First-principles data

orthorhombic intermetallic LiSr2Pt2Al [Ibam] by DFT (r2SCAN) → absorptive part of the interband relative permittivity at 3 eV 8.7, absorptive part of the interband relative permittivity at 5 eV 3.8
tetragonal intermetallic Ti4IrZn [P4/mmm] by DFT (r2SCAN) → L* 81, CIELAB a* 0.00, CIELAB b* 4, CIELAB chroma 4
tetragonal intermetallic Rh2FeIn [P4/mmm] by DFT (r2SCAN) → E_f -0.33 eV atom⁻¹
SrSnTeO6 [P312] by DFT (r2SCAN) → B/G ratio 2.07, longitudinal elastic wave velocity (v_l) 5.48 km/s, shear wave velocity 2.97 km/s, Debye sound velocity v_D 3.32 km/s, characteristic Debye temperature Θ 404 K, minimum phonon thermal conductivity 1.1 W m-1 K-1
ScNbCoRu [P4mm] by DFT (r2SCAN) (remark: metallic, and in good metals electrons carry most of the heat) → B/G ratio 2.01, longitudinal elastic wave velocity (v_l) 5.77 km/s, shear wave velocity 3.16 km/s, Debye sound velocity v_D 3.52 km/s, characteristic Debye temperature Θ 419 K, minimum phonon thermal conductivity 1.1 W m-1 K-1
trigonal Li2CrO2F [P-3m1] by r2SCAN+U → computed energy band gap 3.63 eV
orthorhombic zinc vanadium oxide (ZnVO3) [Pnma] by r2SCAN+U → average vanadium spin moment with its induced spin polarisation included 1 Bohr magnetons
CsSbPoO6 [Imma] by r2SCAN shifted to the HSE06 gap → n_∞ 2.10, optical dielectric constant 4.39, n at 589 nm 2.44, long-wavelength refractive-index anisotropy 0.097, Δn at 589 nm 0.139, direct optical absorption onset E_onset at 1 μm⁻¹ 1.98 eV
tetragonal ordered Hg0.5Cd0.25Zn0.25S [I-42m] by GW (G0W0 from r2SCAN) → computed min. direct gap 1.42 eV, VBM quasiparticle weight Z 0.75, quasiparticle renormalization factor Z at the CBM 0.79, bandgap calculated with spin–orbit coupling (SOC) 1.40 eV, computed smallest direct gap including spin–orbit coupling (SOC) 1.40 eV
olivine LiNiAsO4 by r2SCAN+U → mean Bader basin volume V_Bader of Li 3.0 Å^3, mean Bader basin volume V_Bader of Ni 9.1 Å^3, mean Bader basin volume V_Bader of As 7.5 Å^3, mean Bader basin volume V_Bader of O 13.5 Å^3
monoclinic Ta2V4Ge3N3 [C2/c] by DFT (r2SCAN) → Ta-site V_zz -1.85 ×10²¹ V/m², η of the EFG at Ta 0.53, magnitude of the Ta quadrupole coupling constant 142 MHz, highest nuclear quadrupole resonance frequency of tantalum 29.5 MHz
TlIn2TiI6 [P1] by r2SCAN+U+rVV10 → magnetization 0.028 T
orthorhombic intermetallic RhCuAuIn [Pmmm] by DFT (r2SCAN) → absorptive part of the interband relative permittivity at 3 eV 16, absorptive part of the interband relative permittivity at 5 eV 7.2
orthorhombic magnesium aluminum germanide (MgAlGe) [Pnma] by DFT (r2SCAN) → real part ε_1 of the complex permittivity for 633 nm light -0.76, imaginary dielectric function ε_2(633 nm) 23
tetragonal intermetallic BaIrPdIn2 [P4/nmm] by DFT (r2SCAN) → Ir–In nearest-neighbor distance 2.68 Å, Pd–In nearest-neighbor distance 2.71 Å, Ba–Pd nearest-neighbor distance 3.51 Å
Sr2Pd4In3Bi [P-4m2] by DFT (r2SCAN) → absorptive part of the interband relative permittivity at 3 eV 5.4, absorptive part of the interband relative permittivity at 5 eV 5.5
Ce4SnSe3 [I4/mmm] by r2SCAN+rVV10 → occupied Sn 5p band centre relative to E_F -1.64 eV, Se 4p PDOS per atom integrated over occupied states 4.5, occupied Se 4p band centre relative to E_F -4.24 eV
orthorhombic C2H6AlCl3Se [Pbcm] by r2SCAN+rVV10 → Se-site V_zz -36.6 ×10²¹ V/m², η of the EFG at Se 0.59
monoclinic cesium cadmium indium telluride (CsCdInTe3) [C2/c] by r2SCAN+rVV10 → In 5p PDOS per atom integrated over occupied states 1.8, Te 5s PDOS per atom integrated over occupied states 1.8, occupied Te 5s band center relative to the valence band maximum -10.30 eV, Te 5p PDOS per atom integrated over occupied states 4.8, occupied Te 5p band center relative to the valence band maximum -1.53 eV
orthorhombic TlGaOS [Pca21] by r2SCAN+rVV10 → electron effective mass m* 0.55 m₀
BaGa2Al2 [I4/mmm] by DFT (r2SCAN) → 5d-projected local density of states at the Fermi level per eV per barium atom 0.23, 4s-projected local density of states at the Fermi level per eV per gallium atom 0.038, 4p-projected local density of states at the Fermi level per eV per gallium atom 0.20, 3p-projected local density of states at the Fermi level per eV per aluminum atom 0.15
Sr14Fe14O39 [P1] by r2SCAN+U → Fe–O nearest-neighbor distance 1.82 Å, Sr–O nearest-neighbor distance 2.53 Å
Sm3Ti3O8Se2 [P21/m] by r2SCAN+U → total magnetic moment μ_tot excluding 4f electrons 0.00 μB per formula unit
Mg3MnSe4 [Pmn21] by hybrid DFT (HSE06) → computed min. direct gap 3.42 eV
MgCd2OsO6 [P21/c] by DFT (r2SCAN) → Mg-site V_zz -0.97 ×10²¹ V/m², η of the EFG at Mg 0.21, magnitude of the Mg quadrupole coupling constant 4.66 MHz, highest nuclear quadrupole resonance frequency of magnesium 1.39 MHz, Cd-site V_zz -5.23 ×10²¹ V/m², η of the EFG at Cd 0.36
monoclinic lithium iron ruthenium oxide (Li4FeRuO6) [C2] by r2SCAN+U → Fe 3d PDOS per atom integrated over occupied states 5.7, occupied Fe 3d band center relative to the valence band maximum -5.75 eV, Ru 4d PDOS per atom integrated over occupied states 5.6, occupied Ru 4d band center relative to the valence band maximum -4.16 eV, O 2p PDOS per atom integrated over occupied states 5.1, occupied O 2p band center relative to the valence band maximum -2.83 eV
orthorhombic intermetallic YMn3Ni2 [Cmmm] by DFT (r2SCAN) → magnetization M 0.00 μ_B/atom
Pd4CuGaAs [P4/mmm] by DFT (r2SCAN) → bulk modulus K 159 GPa
tetragonal sodium iron fluoride (NaFeF6) [P42nm] by r2SCAN+U → cell volume per atom 14.4 Å3/atom
monoclinic magnesium palladium fluoride (MgPd2F8) [C2/m] by r2SCAN shifted to the HSE06 gap → n_∞ 1.94, optical dielectric constant 3.76, n at 589 nm 2.10, long-wavelength refractive-index anisotropy 0.447, Δn at 589 nm 0.734, direct optical absorption onset E_onset at 1 μm⁻¹ 3.22 eV
La2MgMnSe5 [Cmc21] by DFT (r2SCAN) → B/G ratio 2.18, longitudinal elastic wave velocity (v_l) 4.24 km/s, shear wave velocity 2.26 km/s, Debye sound velocity v_D 2.53 km/s, characteristic Debye temperature Θ 258 K, minimum phonon thermal conductivity 0.57 W m-1 K-1
NaInCl2F2 [P2/c] by DFT (r2SCAN) → effective mass of holes at an angle of 8° to [101] 0.92 m₀, effective mass of holes at an angle of 2° to [10−1] 9.7 m₀